DFT results

Compound, Case, Method, Result
gaseous YO, name: yttrium monoxide, ωB97M-V//ωB97X-D3(BJ), Y 5s contribution to the orbital from which the electron is removed in vertical ionisation 85 %; hole-orbital weight outside the occupied free-atom shells (vertical ionization) 11 %; rms radius of the orbital vacated by ionization without geometry relaxation 2.2 angstrom
gaseous YH2, name: yttrium dihydride, ωB97M-V//ωB97X-D3(BJ), Y 5s contribution to the orbital from which the electron is removed in vertical ionisation 52 %; Y 4d contribution to the orbital from which the electron is removed in vertical ionisation 27 %; hole-orbital weight outside the occupied free-atom shells (vertical ionization) 17 %; rms radius of the orbital vacated by ionization without geometry relaxation 1.9 angstrom